PBE+D3(BJ) predicts that indium oxybromide (Pmmn, no. 59) has a d_max from In to its first coordination shell of 2.269 Å.
LAK predicts that ordered Ta2.5Nb0.5Sb (P-4m2, no. 115) (under biaxial strain of +1% in the (001) plane) has a volume per atom of 19.3 A^3/atom.
r2SCAN gives TaPtSi2 (Pmn21) a density of states within about 0.2 eV of the Fermi energy of 0.514 states/eV per atom.
r2SCAN gives Al2BN3 (P63mc, no. 186) (under 12 GPa pressure) a conduction-band effective mass of 0.50 m0.